With HISS + transition-state theory with r2SCAN prefactors, we obtain for Cl interstitial in low-density amorphous InGaZnO4 (4.75 g/cm³) (averaged over sites) (remark: a learned potential made the glass; not checked against measurements; a lower hop is often missed; one hop doesn't show how mobile it is) a log10 of the Cl hopping rate in s⁻¹ over the lowest barrier, charge state -1, at 100 °C of 0.3, a log10 of the Cl hopping rate in s⁻¹ over the lowest barrier, charge state -1, at 250 °C of 3.7 and a log10 of the Cl hopping rate in s⁻¹ over the lowest barrier, charge state -1, at 400 °C of 5.6. With r2SCAN + transition-state theory, we obtain for substitutional hydrogen on an oxygen site, H_O, in amorphous indium hafnium zinc oxide (In:Hf:Zn = 3:1:2) (averaged over sites) (remark: a learned potential made the glass; not checked against measurements) a log10 of the hop rate (s⁻¹) for the lowest-barrier H jump between metal atoms, charge state +1, 100 °C of -2.5, a log10 of the hop rate (s⁻¹) for the lowest-barrier H jump between metal atoms, charge state +1, 250 °C of 2.0 and a log10 of the hop rate (s⁻¹) for the lowest-barrier H jump between metal atoms, charge state +1, 400 °C of 4.5. Calculations on hydrogen interstitial defect in a-In-Mg-O, In/Mg = 5/1 (averaged over sites) with HSE06 + transition-state theory with r2SCAN prefactors (remark: a learned potential made the glass; not checked against measurements; leaves out hops that are too fast for the theory, which lowers the mean) yield a log10(k/s⁻¹) for the lowest-barrier proton transfer between O atoms at 400 °C, q = +1 of 8.9. Calculations on an O vacancy in amorphous In-Ga-Mg oxide (In:Ga:Mg = 1:1:1) (mean over sites) with DD-PBE0 + transition-state theory with r2SCAN prefactors (remark: a learned potential made the glass; not checked against measurements) yield a log10 of the vacancy jump rate in Hz at 100 °C, lowest-barrier jump, charge state +2 of 4.3, a log10 of the vacancy jump rate in Hz at 250 °C, lowest-barrier jump, charge state +2 of 6.8 and a log10 of the vacancy jump rate in Hz at 400 °C, lowest-barrier jump, charge state +2 of 8.2. With HISS + transition-state theory with r2SCAN prefactors, we obtain for an intact N2 molecule in the interstitial space of amorphous In–Ga–Zn oxide (In/Ga/Zn = 3/1/1) (void-adjacent site average) (remark: a learned potential made the glass; not checked against measurements; a lower hop is often missed; one hop doesn't show how mobile it is) a log10 rate of the lowest-barrier N2 diffusion hop, in s⁻¹, charge state 0, T = 100 °C of -18.5, a log10 rate of the lowest-barrier N2 diffusion hop, in s⁻¹, charge state 0, T = 250 °C of -9.7 and a log10 rate of the lowest-barrier N2 diffusion hop, in s⁻¹, charge state 0, T = 400 °C of -4.8. With r2SCAN + transition-state theory, we obtain for substitutional hydrogen on an oxygen site, H_O, in amorphous indium gallium zinc oxide (In:Ga:Zn = 3:2:1) (averaged over sites) (remark: a learned potential made the glass; not checked against measurements; in r2SCAN it would probably ionise first at some sites; leaves out hops that are too fast for the theory, which lowers the mean) a log10 of the hop rate (s⁻¹) for the lowest-barrier H jump between metal atoms, charge state +1, 400 °C of 1.3. With DD-PBE0 + transition-state theory with r2SCAN prefactors, we obtain for an O vacancy holding one H in amorphous In-W-Zn oxide (In:W:Zn = 3:1:2) (mean over sites) (remark: a learned potential made the glass; not checked against measurements) a log10 of the hop rate (s⁻¹) for the lowest-barrier H jump between metal atoms, charge state +1, 100 °C of -4.9, a log10 of the hop rate (s⁻¹) for the lowest-barrier H jump between metal atoms, charge state +1, 250 °C of 0.1 and a log10 of the hop rate (s⁻¹) for the lowest-barrier H jump between metal atoms, charge state +1, 400 °C of 2.8. Calculations on hydrogen interstitial defect in a-Sn-Zn-O, Sn/Zn = 1/2 (averaged over sites) with DD-PBE0 + transition-state theory with r2SCAN prefactors (remark: a learned potential made the glass; not checked against measurements; in r2SCAN it would probably ionise first at some sites) yield a log10 of the hop rate (s⁻¹) for the lowest-barrier H jump between metal atoms, charge state -1, 100 °C of 0.1, a log10 of the hop rate (s⁻¹) for the lowest-barrier H jump between metal atoms, charge state -1, 250 °C of 3.8 and a log10 of the hop rate (s⁻¹) for the lowest-barrier H jump between metal atoms, charge state -1, 400 °C of 5.9. Calculations on H interstitial in amorphous In-Sn-Zn-O (In:Sn:Zn = 1:1:1) (averaged over sites) with HSE06 + transition-state theory with r2SCAN prefactors (remark: a learned potential made the glass; not checked against measurements; only 5 of 18 sites gave a value; a larger cell would probably lower r2SCAN's barrier at some sites) yield a log10(k/s⁻¹) for the lowest-barrier M–H → hydroxyl conversion at 100 °C, q = -1 of 5.4, a log10(k/s⁻¹) for the lowest-barrier M–H → hydroxyl conversion at 250 °C, q = -1 of 7.5 and a log10(k/s⁻¹) for the lowest-barrier M–H → hydroxyl conversion at 400 °C, q = -1 of 8.8. Calculations on a molecule of H2 occupying an interstice of the amorphous Ga2O3 network (void-adjacent site average) with HSE06 (relaxed in HSE06) + transition-state theory with r2SCAN prefactors (remark: a learned potential made the glass; not checked against measurements) yield a log10 rate constant (s⁻¹) for the lowest-barrier conversion of H2 into one metal-bound H and a hydroxyl, q = 0, T = 100 °C of 0.3. Calculations on interstitial H in amorphous In-Sn-Zn oxide (In:Sn:Zn = 4:1:1) (mean over sites) with r2SCAN + transition-state theory (remark: a learned potential made the glass; not checked against measurements) yield a log10(k/s⁻¹) for the lowest-barrier proton transfer between O atoms at 100 °C, q = +1 of 6.5 and a log10(k/s⁻¹) for the lowest-barrier proton transfer between O atoms at 250 °C, q = +1 of 8.3. With HISS + transition-state theory with r2SCAN prefactors, we obtain for H interstitial in amorphous In-Al-Zn-O (In:Al:Zn = 3:1:2) (averaged over sites) (remark: a learned potential made the glass; not checked against measurements; in r2SCAN it would probably ionise first at some sites; a larger cell would probably lower r2SCAN's barrier at most sites) a log10(k/s⁻¹) for the lowest-barrier M–H → hydroxyl conversion at 100 °C, q = -1 of -3.8, a log10(k/s⁻¹) for the lowest-barrier M–H → hydroxyl conversion at 250 °C, q = -1 of 1.1 and a log10(k/s⁻¹) for the lowest-barrier M–H → hydroxyl conversion at 400 °C, q = -1 of 3.8. Calculations on Cl interstitial in amorphous In-Ga-Zn-O (In:Ga:Zn = 1:1:4) (averaged over sites) with HISS + transition-state theory with r2SCAN prefactors (remark: a learned potential made the glass; not checked against measurements; a lower hop is often missed; one hop doesn't show how mobile it is) yield a log10 of the Cl hopping rate in s⁻¹ over the lowest barrier, charge state -1, at 100 °C of -10.0, a log10 of the Cl hopping rate in s⁻¹ over the lowest barrier, charge state -1, at 250 °C of -3.6 and a log10 of the Cl hopping rate in s⁻¹ over the lowest barrier, charge state -1, at 400 °C of -0.1. Calculations on an O vacancy holding one H in amorphous In-Nb oxide (In:Nb = 5:1) (averaged over sites) with r2SCAN + transition-state theory (remark: a learned potential made the glass; not checked against measurements) yield a log10(k/s⁻¹) for the lowest-barrier M–H → hydroxyl conversion at 100 °C, q = +1 of -2.7, a log10(k/s⁻¹) for the lowest-barrier M–H → hydroxyl conversion at 250 °C, q = +1 of 1.9 and a log10(k/s⁻¹) for the lowest-barrier M–H → hydroxyl conversion at 400 °C, q = +1 of 4.5.